First-principles data

| crystal | system | functional | remark | result |
|---|---|---|---|---|
| substrate-free Hf0.5Zr0.5O2 film 6 cation layers thick, cut parallel to the (110) plane of the tetragonal P42/nmc crystal | indexed using lattice parameters 3.6, 3.6 and 5.2 Å, Hf planes alternating with Zr planes, 2 exchange(s) of type O → 2 F per 26 Å² on each of the two surfaces | r2SCAN on r2SCAN+rVV10 geometries | not checked against measurements; the bare film is only metastable; it may have no barrier to the lower form; only metastable | reaction energy relative to the bare film per O replaced by 2 F, consuming HF and releasing H2O (negative if favorable) -2.812 eV |
| free-standing ZrO2 slab (parent phase: non-polar orthorhombic Pbcn, orientation: (100), cation layers: 6) | 1 oxygen per 29 Å² of each face exchanged for 2 fluorine apiece, indices for lattice parameters 5.0, 5.6 and 5.2 Å | PBEsol on r2SCAN+rVV10 geometries | not checked against measurements; the Pbcn crystal isn't quite a minimum; the bare film is only metastable | reaction energy relative to the bare film per O replaced by 2 F, consuming HF and releasing H2O (negative if favorable) -2.776 eV |
| free-standing (001) slab of polar orthorhombic (Pca21) HfO2 with 6 cation layers | polar axis ∥ c, H2O coverage of 1 per 26 Å² cell on each face, face signs from as-cut P | r2SCAN+rVV10 | this method missed its lab check; the film left that phase as it relaxed, and what it became depends on the search; rough, as the bare film leaves this phase | mean H2O uptake energy per molecule, relative to the adsorbate-free film (negative if downhill) -1.965 eV |